Task: estimate the DFT (r2SCAN) result for a Ga atom (bonded to 4 O; 1.99 Å from the defect) at an O vacancy (charge +2; the missing O was bonded to 1 In and 2 Ga; nearest metals Ga at 1.9 Å, Ga at 2.0 Å, In at 2.6 Å, In at 3.0 Å and Zn at 3.5 Å) in low-density amorphous structure of InGaZnO$_4$ at 5.24 grams per cubic centimetre (remark: such values missed their lab check; a learned potential made the glass).
Answer: quadrupole coupling C_Q of ⁷¹Ga 20.7 MHz and field-gradient asymmetry η 0.48